{"compound": "Fe3 Mn1 Pd2 Pt2", "space_group": "Pmmm, #47", "system": "-2.4% uniaxial strain along [100]", "method": "PBEsol", "volume [Å³/atom]": 13.5}
{"compound": "HfMoN2", "space_group": "P-6m2", "system": "-1% biaxial strain in the (0001) plane", "method": "PET-MAD-S 1.6 (machine-learned potential)", "lowest q = 0 optical phonon frequency ν_opt (minus sign if imaginary) [cm^-1]": 140.3}
{"compound": "cubic strontium chloride", "system": "+2% biaxial strain in the (001) plane, other dimensions held", "method": "r²SCAN+D3(BJ)-ATM", "static dielectric constant ε0": 7.9, "experiment": "unstrained SrCl2 (Fm-3m): static permittivity = 9.19 (298 K)"}
{"compound": "Ge1 O4 Si1", "space_group": "Cmmm, #65", "method": "PET-OMat-S+D3(BJ) (machine-learned potential)", "polycrystalline shear modulus in the Voigt-Reuss-Hill approximation [GPa]": 148.4, "E_VRH [GPa]": 371.5, "Poisson's ratio (Voigt–Reuss–Hill average)": 0.252, "longitudinal sound speed in the polycrystalline material [km/s]": 9.246, "S-wave velocity of the polycrystalline material [km/s]": 5.326, "Debye temperature from elastic wave velocities [K]": 855.6}
{"compound": "TaNb5As2P4", "space_group": "Imm2", "method": "PBEsol", "maximum first-shell Nb–neighbour separation r_max [Å]": 2.598}
{"compound": "Mg1 O2 Sn1", "space_group": "P4mm, #99", "method": "optB88-vdW", "volume [Å³/atom]": 18.2}
{"compound": "Cd2SSe", "space_group": "R3m", "method": "LDA", "volume [Å³/atom]": 25.7}
{"compound": "Lu4RuAuAg2", "space_group": "R-3m", "method": "PBEsol", "volumetric mass density [g/cc]": 12.48, "⟨dNN⟩ [Å]": 2.887, "cell length a [Å]": 4.855, "c [Å]": 23.74, "mean distance between the ruthenium site and the 8 closest atoms [Å]": 2.925}
{"compound": "Bi1 Cs1 Li6 O6", "space_group": "R-3m, #166", "method": "MACE-MPA-0 (machine-learned potential)", "volume [Å³/atom]": 11.8}
{"compound": "GaI3O9", "space_group": "P63", "system": "+3.6% biaxial strain in the (0001) plane", "method": "PBE", "CBM effective mass [mₑ]": 1.07}
{"compound": "Ge1 Pt8 Si7", "space_group": "Pm, #6", "system": "-1.5% biaxial strain in the (010) plane", "method": "PBEsol", "average DOS within approximately ±0.4 eV of the Fermi level [states/eV per atom]": 0.240, "strain energy per atom [meV per atom]": 4.728, "mean in-plane normal stress in the tension-positive convention [GPa]": -3.151}
{"compound": "silica (SiO2)", "space_group": "C2, #5", "method": "LDA", "computed bandgap energy [eV]": 5.56, "experiment": "SiO2 (quartz, P3121): band gap = 9.0 eV (approximate)"}
{"compound": "Al1 As3 Ga1 In1", "space_group": "P3m1, #156", "method": "PBE", "volume [Å³/atom]": 25.8}
{"compound": "Sn2CGe", "space_group": "P3m1", "method": "PBE+D3(BJ)", "remark": "doubtful: it includes the strain energy of another functional's geometry", "ΔHf [eV atom⁻¹]": 0.61}
{"compound": "PZT 50/50 (Pb2ZrTiO6)", "space_group": "R3m, #160", "system": "+0.5% biaxial strain in the (0001) plane", "method": "mBJ", "computed smallest valence-to-conduction band gap at the same k-point [eV]": 3.348}
{"compound": "S1 Se3 Zr2", "system": "2D slab, on the lattice of Mo2SSe3", "method": "PBE", "remark": "doubtful", "average DOS within approximately ±0.2 eV of the Fermi level [states/eV per atom]": 0.415}
{"compound": "Al4P3Sb", "space_group": "Amm2", "method": "WC", "volume [Å³/atom]": 22.4}
{"compound": "Cl3 Hg1 Sr1", "space_group": "R3c, #161", "method": "vdW-DF-C09", "volume [Å³/atom]": 29.8}
{"compound": "La1 Zn1", "space_group": "Pm-3m, #221", "method": "PBE", "elastic modulus C44 [GPa]": 34.80, "Poisson's ratio (Voigt–Reuss–Hill average)": 0.268, "longitudinal sound speed in the polycrystalline material [km/s]": 3.580, "S-wave velocity of the polycrystalline material [km/s]": 2.016, "Debye temperature from elastic wave velocities [K]": 223.3}
{"compound": "paraelectric lithium niobate", "method": "HSE06@PBE", "computed smallest valence-to-conduction band gap at the same k-point [eV]": 4.613, "experiment": "LiNbO3 (R3c): smallest direct gap = 3.8 eV (single crystal, optical absorption)"}
{"compound": "Al1 Ga3 N4", "space_group": "P3m1, #156", "method": "r2SCAN", "volume [Å³/atom]": 11.1}
{"compound": "Na2SbNbO6", "space_group": "R-3", "method": "SevenNet-l3i5+D3(BJ) (machine-learned potential)", "polycrystalline shear modulus in the Voigt-Reuss-Hill approximation [GPa]": 59.82, "E_VRH [GPa]": 157.8, "Poisson's ratio (Voigt–Reuss–Hill average)": 0.319, "longitudinal sound speed in the polycrystalline material [km/s]": 6.713, "S-wave velocity of the polycrystalline material [km/s]": 3.463, "Debye temperature from elastic wave velocities [K]": 506.0}
{"compound": "Ge1 O8 Si2 Zr1", "space_group": "P2/m, #10", "method": "PBEsol", "computed bandgap energy [eV]": 1.37}
{"compound": "Hf2TiC3", "space_group": "P-3m1", "system": "+1.5% biaxial strain in the (0001) plane", "method": "LAK", "computed bandgap energy [eV]": 0.00}
{"compound": "O13 Ta6", "space_group": "C2/m, #12", "system": "+0.8% biaxial strain in the (001) plane", "method": "PBE", "volume [Å³/atom]": 13.9}
{"compound": "In5 Zn1", "space_group": "R32, #155", "system": "+1% biaxial strain in the (0001) plane, other dimensions held", "method": "r2SCAN", "⟨dNN⟩ [Å]": 3.265, "minimum first-shell coordination distance d_min of In [Å]": 3.246, "maximum first-shell In–neighbour separation r_max [Å]": 3.360}
{"compound": "Mo1 N1 Ti1", "space_group": "Imma, #74", "system": "+1% uniaxial strain along [010], other dimensions held", "method": "PW91", "average DOS within approximately ±0.2 eV of the Fermi level [states/eV per atom]": 0.611}
{"compound": "Hf2 O8 Si1 Sn1", "space_group": "Pm, #6", "method": "rSCAN", "remark": "doubtful: it includes the strain energy of another functional's geometry", "ΔHf [eV atom⁻¹]": -3.08}
{"compound": "Cu3SbSe4", "space_group": "I-42m", "system": "+1.5% shear strain between [110] and [001]", "method": "MACE-MPA-0 (machine-learned potential)", "strain energy per atom [meV per atom]": 0.301, "stress in shear [GPa]": 0.272}
{"compound": "Co2 Ni1 Pt1 Si4", "space_group": "Pm, #6", "method": "PET-OMat-S (machine-learned potential)", "remark": "without LO-TO splitting", "highest optical phonon frequency at Γ [cm^-1]": 432}
{"compound": "Mo1 Se4 W1", "system": "2D slab, on the lattice of WMoS4", "method": "rSCAN", "electron affinity (EA) [eV]": 3.79}
{"compound": "As1 B2 Sb1", "space_group": "P-4m2, #115", "system": "+1% biaxial strain in the (001) plane", "method": "WC", "strain energy per atom [meV per atom]": 2.396, "mean in-plane normal stress in the tension-positive convention [GPa]": 2.342}